{"compound": "bcc Mo(110)/Si/bcc Mo(110) junction with 12.5 Si atoms per nm²", "system": "listed from the bottom up, close-packed rows parallel", "method": "DFT (r2SCAN)", "remark": "an idealized interface; a lower structure may exist", "mean Bader charge of the interlayer's Si atoms [e]": -0.49, "shortest Si-Mo distance [Å]": 2.53}
{"compound": "layered hexagonal (held flat) AlN with B on 8.33% of the cation sites", "system": "clamped to the wurtzite phase's (0001) plane at -1% biaxial strain, one quasi-random Al44B4N48 cell", "method": "DFT (LDA)", "remark": "not checked against measurements", "lattice constant a [Å]": 3.015, "lattice constant c [Å]": 4.581}
{"compound": "freestanding (101)-oriented Hf0.5Zr0.5O2 thin film 6 cation layers thick, cut from the ferroelectric orthorhombic Pca2_1 phase", "system": "polar axis c, Hf and Zr in alternate planes, with 3 H2O taken up on each face and 1 × (H⁺ taken off on the positive face and H⁺ added on the negative face) per 37 Å² cell", "method": "one-shot HSE06 on r2SCAN+rVV10 orbitals and geometries", "remark": "this method missed its lab check; sensitive to the arrangement of H; the k-mesh can miss a band edge", "ionisation energy (from the bulk band edge, polarization's positive face) [eV]": 7.55, "ionisation energy (from the bulk band edge, polarization's negative face) [eV]": 6.29}
{"compound": "otherwise H-covered Ge(110)", "system": "band of the Ge-S stretch of SH bonded to Ge (one mode per cell) at the reacting site after the step H2S(g) → SH* + H* (at two bonded surface atoms (bare Ge and bare Ge)), 1.4 nm² cell", "method": "DFT (PBEsol)", "remark": "not checked against measurements; the product may have lower forms", "infrared intensity (per cell, field normal to the surface) [km/mol]": 5.0}
{"compound": "hydroxyl-covered monoclinic ZrO2(-111) with a bridging OH density of 4.5 × 10¹⁴ cm⁻²", "system": "surface O atom (bonded to H and Zr, and to Zr of the adsorbate; 0.2 Å above the adsorbate-free surface's top heavy atom) beside the adsorbed product of the step (O)2Zr(NMe2)2* + H2O → (O)2Zr(NMe2)(OH)* + HNMe2 (earlier: Zr(NMe2)4 binds at O-H and loses NMe2 as HNMe2, then the grafted group loses NMe2 as HNMe2 to another O-H), coverage 0.75 per nm²", "method": "r2SCAN+rVV10", "remark": "the product may have lower forms", "bond length O-H [Å]": 0.96, "bond length O-Zr [Å]": 2.25, "bond length O-Zr (to the adsorbate) [Å]": 2.30}
{"compound": "organosilica glass (SiCOH) with equimolar CH3 and Si (model composition Si22C22O33H66)", "system": "one H2O molecule, at one cell's bottleneck, centred 1.65 Å from the nearest atom of the undisturbed glass, closest contact H to H 2.07 Å", "method": "r2SCAN+rVV10", "remark": "the glass is a bond-switching model; a lower path may be missing", "length of the hop over the barrier [Å]": 2.7, "largest net move of an atom of the glass in the hop over the barrier [Å]": 1.1, "barrier of that single hop from its shallower side (at coarser settings) [eV]": 0.04, "barrier of that single hop from its deeper side (at coarser settings) [eV]": 0.12}
{"compound": "fluorine incorporated in place of oxygen in an amorphous In-Zn-O network (In-to-Zn ratio of 1 to 3)", "system": "at an O site originally bonded to Zn at 1.95 Å, Zn at 1.98 Å, Zn at 2.01 Å, In at 2.22 Å, Fermi level at the conduction band minimum, against ½F2 and ½O2", "method": "hybrid DFT (HSE06)", "remark": "a learned potential made the glass; not checked against measurements; one site in one model", "formation energy (charge +1) [eV]": -0.43}
{"compound": "TiN(100) (bare) versus OH-terminated a-SiO2 at 4.1 per nm²", "system": "initial uptake of MoOCl4 after the inhibitor (dimethylamino)trimethylsilane (100 Pa; a full layer wherever it stays), precursor at 10 Pa", "method": "transition-state theory on r2SCAN+rVV10 (no better than guessing on published processes)", "remark": "this method missed its lab check on sticking probabilities; first steps on ideal surfaces, not a film's selectivity; one patch of a glass that a learned potential made; the slab has a lower form; this approach missed its lab check on selectivity", "log10 of the uptake rate on TiN(100) over that on SiO2 (250 °C)": 18.9}
{"compound": "O vacancy holding two H in amorphous InGaZnO4", "system": "mean over sites", "method": "HISS", "remark": "a learned potential made the glass; not checked against measurements", "lowest single-hop barrier (charge 0, from two H on metals to one H on metal and a hydroxyl) [eV]": 1.59, "lowest single-hop barrier (charge 0, H moves among the metals) [eV]": 0.83}
{"compound": "solid W(C4H6F3O)4O (C4H6F3O has SMILES CC(C)([O-])C(F)(F)F)", "system": "molecular crystal, space group C2/c, 2 formula units per primitive cell", "method": "rev-vdW-DF2", "remark": "this method missed its lab check on differences between like compounds; this functional's sublimation energies depend on the pseudopotentials", "static sublimation energy (no vibrations) [kJ/mol]": 127.2, "sublimation enthalpy at 298 K [kJ/mol]": 123.1, "energy to separate the crystal into unrelaxed molecules [kJ/mol]": 133.6, "energy change of a free molecule on relaxing from its shape in the crystal [kJ/mol]": -6.4}
{"compound": "(10-14) NiCl2", "system": "reaction Ni* + 2 Cl* + THF(g) → Ni vacancy + NiCl2(THF)(g) at a top Ni atom (originally bonded to 5 Cl), 1.44 nm² cell", "method": "rev-vdW-DF2//r2SCAN+rVV10", "remark": "not checked against measurements", "overall reaction energy per atom removed [eV]": 2.03}
{"compound": "cubic BN", "system": "La_B center, neutral", "method": "DFT (r2SCAN)", "on-site force constant of La (in any direction) [eV/Å²]": 38.7}
{"compound": "RuCl2(CO)3/Ru(0001) adsorption system", "method": "RPBE//rev-vdW-DF2", "remark": "the same calculation in rev-vdW-DF2 missed its lab check; some starts fell apart, so it may be short-lived", "adsorption energy (negative if bound) [eV]": -2.70, "formation energy (against Ru(s), CH4(g), H2O(g), HCl(g) and H2(g)) [eV]": 3.40}
{"compound": "monoclinic HfO2", "space_group": "P21/c", "system": "Sn on Hf's site next to interstitial H, charge +1, atom: Hf with 7 O at 2.07 to 2.20 Å and 1 H at 2.39 Å, 2.4 Å from the defect", "method": "DFT (r2SCAN)", "Bader charge of Hf (ground state) [e]": 2.64, "change in the Bader charge of Hf (from the perfect crystal) [e]": -0.01}
{"compound": "GaEt3 adsorbed on α-cristobalite SiO2(101) with 4.9 single silanols per nm²", "system": "coverage 0.61 per nm², intact", "method": "rev-vdW-DF2//r2SCAN+rVV10", "remark": "the same calculation in r2SCAN+rVV10 missed its lab check", "adsorption energy (negative if bound) [eV]": -0.83}
{"compound": "Al2O3 layer on the (001) surface of germanium", "system": "Ge atom (bonded to 4 Ge at 2.46 to 2.50 Å; 1.8 Å into the Ge from the interface) in a stack", "method": "r2SCAN ΔSCF on HSE06 geometries", "remark": "atoms' shifts narrowly missed their lab check; one small model of the interface", "core-level Ge 2p binding-energy shift (relative to the mean line inside the Ge) [eV]": -0.08}
{"compound": "amorphous Ga_1Zn_1O_x", "method": "G₀W₀@r2SCAN", "remark": "a learned potential made the glass; larger cells give narrower gaps", "calculated gap with tail states [eV]": 3.60}
{"compound": "β-Si3N4", "space_group": "P6_3/m, no. 176", "system": "(Si_N + Va_N) complex, charge -1, spin 1/2, on the N site with 3 Si at a mean 1.74 Å and the N site with 3 Si at a mean 1.74 Å, about C1 symmetry, nucleus: N with 3 Si at 1.71 to 1.77 Å, 4.65 Å from the atom with the most spin", "method": "DD-PBE0 on HSE06 geometries", "remark": "this charge is never the stable one", "isotropic ¹⁴N hyperfine coupling a [MHz]": 9.66, "axial ¹⁴N hyperfine coupling b (A∥ = a + 2b) [MHz]": 2.00, "quadrupole coupling eQVzz/h of ¹⁴N [MHz]": -1.91, "net spin on the atom (in its Voronoi cell) [electrons]": 0.038}
{"compound": "pristine W(110)", "system": "reaction HfCp2Me2 → Hf(C5H5)2Me* + Me* (HfCp2Me2 = bis(cyclopentadienyl)dimethylhafnium), 1.13 nm² cell", "method": "rev-vdW-DF2//r2SCAN+rVV10", "remark": "r2SCAN+rVV10 missed its lab check on barriers", "transition-state energy (relative to the separated reactants) [eV]": -1.88}
{"compound": "monoclinic Ga2O3", "space_group": "C2/m, no. 12", "system": "β-gallia-type structure, axes b < c < a, β = 104°, in shear on (100) along [001], other stresses relaxed", "method": "RPBE", "remark": "not checked against measurements; the crystal gives way abruptly", "engineering shear strain at the peak stress [%]": 18.8}
{"compound": "4H-SiC", "space_group": "P6_3mc, no. 186", "system": "(Al_Si + H_i) complex, in its lowest form at each charge", "method": "DD-r2SCAN", "remark": "the pair may not be bound; not checked against measurements", "transition level above valence band (0/-2) [eV]": 2.70, "pressure coefficient of the transition level's height above the valence band (0/-2) [meV/GPa]": 1, "pressure coefficient of the transition level's depth below the conduction band (0/-2) [meV/GPa]": 2}
{"compound": "P21/c Hf0.5Zr0.5O2 with 3.12% of the cations replaced by Mg and 3.12% by W", "system": "stress-free, one quasi-random Hf15Zr15MgWO64 cell", "method": "DFT (r2SCAN)", "remark": "not checked against measurements", "mean optical permittivity": 4.74}
{"compound": "single Cu adatom on a pseudomorphic monolayer Cu film on Ir(111)", "method": "RPBE", "remark": "not checked against measurements; the added element's arrangement is assumed", "hopping diffusion barrier in the easiest direction [eV]": 0.091}
{"compound": "elementary step CHOH* → HCO* + H* at the Ni/Si-terminated (111) surface of NiSi", "method": "rev-vdW-DF2", "remark": "this method missed its lab check", "activation barrier from the adsorbed reactant [eV]": 0.45}